Within MACE-MPA-0 (machine-learned potential), fluorite-type SiO2 [Fm-3m] is found to have an energy difference ΔE relative to the anatase polymorph of 893.3 meV/atom.